Compound	Space group	Case	Theory	Remark	Result
Ag2CdSn	P3m1	-	PBEsol+D3(BJ)	-	density of states within about 0.2 eV of the Fermi level 0.352 states/eV per atom; mean Fermi velocity 8.837 10⁵ m/s
TlGaSSe	P-6m2	-	r2SCAN+rVV10	-	energy of formation -0.45 eV per atom
Mn2GaAlIn2	P4mm	-	SCAN	not the ground state; doubtful: it includes the strain energy of another functional's geometry	energy of formation -0.09 eV per atom
Mo3CrN4	P-6m2	(0001) biaxial strain, ε = +0.8%	optB88-vdW	-	density of states within about 0.2 eV of the Fermi level 0.528 states/eV per atom